First-principles data

We ran r2SCAN+rVV10 on an inhibitor layer of HCOOH (bound by HCOOH + OH* → CHO2* + H2O) on a-Al₂O₃ with a surface OH coverage of 7.2 per nm² (in-plane cell area 1.11 nm², areal density of 0.9 molecules/nm²) (remark: one patch of a glass that a learned potential made; sensitive to the site; the slab has a lower form) and found that its mean length of the O-Al bonds to the surface is 1.81 Å, its mean Bader charge of a molecule's largest adsorbed fragment is -0.86 e and its change in the cell's dipole moment from the uninhibited surface (positive if its positive end points outward) is 0.13 e Å.